formula  system  method  remark  binding energy Eb of the zirconium 3d5/2 level with respect to the vacuum level of the surface without adsorbates (calibrated to one measured line) [eV]
hydroxylated (-111) face of monoclinic-phase ZrO2 bearing 4.5 bridging OH groups per square nanometer  surface Zr atom (bonded to 6 O; 1.8 Å below the adsorbate-free surface's top heavy atom) beside intact adsorbed Ti(NMe2)4, 0.75 nm⁻² coverage  r2SCAN ΔSCF on r2SCAN+rVV10 geometries  its lab check passed, but had no case like this; its calibration, in a metal, may not carry over; a bond of the surface opens; less sure for a transition metal in a compound  186.23